1. gallium aluminum arsenide Ga₂AlAs₃ (#8), ordered Cm structure with 50% unlike-atom pairs: SevenNet-0 (machine-learned potential) average volume per atom 23.7 Å³/atom
2. TiSn₂Si₃O₁₂ (#3), (100) biaxial strain, ε = -1%: PET-MAD-S 1.6 (machine-learned potential) average volume per atom 15.0 Å³/atom
3. YAgSTe (Pmm2), +2% biaxial strain in the (001) plane: LDA average volume per atom 24.2 Å³/atom
4. zirconium titanium nitride Zr₂TiN₃ (#71): SevenNet-l3i5 (machine-learned potential) average volume per atom 11.4 Å³/atom